formula  symmetry  functional  result
Cu6 Ga5 Hf3  Immm  r2SCAN meta-GGA  Cu–Ga nearest-neighbor distance 2.37 Å; Hf–Cu nearest-neighbor distance 2.82 Å
shandite Rh₃Sn₂S₂  R3̄m  r2SCAN meta-GGA  Rh–S nearest-neighbor distance 2.30 Å; Rh–Sn nearest-neighbor distance 2.76 Å; Sn–S nearest-neighbor distance 2.82 Å